HSE06 on r2SCAN geometries gives an O atom (bonded to 1 Ga and 2 Zn at 1.82 to 2.00 Å) in amorphous indium gallium zinc oxide with an atomic ratio of In:Ga:Zn = 2:1:2 (non-defective cell, melt-quench realization 5) (remark: such values missed their lab check; a learned potential made the glass) a ¹⁷O quadrupolar coupling constant C_Q of -2.29 MHz.
rev-vdW-DF2 gives the reaction Ru(chd)(CO)3* + O* → Ru(cyclo[CH2CHCHCHCHCH])(CO)3* + OH* on Ru(10-15) precovered with 5.9 O per nm² (1.69 nm² cell, chd: 1,3-cyclohexadiene) (remark: this method missed its lab check on clean surfaces' barriers; the layer rearranges into a higher form than its reference, and a lower one may exist; the search may have missed a lower arrangement of the layer; it binds differently on the clean surface; the clean surface's cell may differ in width) a difference in gas-referenced transition-state energy between the covered and clean surfaces (covered − clean) of 2.17 eV.